[PBEsol on r2SCAN geometries] wolfram (Pm-3n, no. 223), Li interstitial migration (remark: the same calculation in r2SCAN missed its lab check): highest saddle-point energy relative to the substitutional solute = 3.50 eV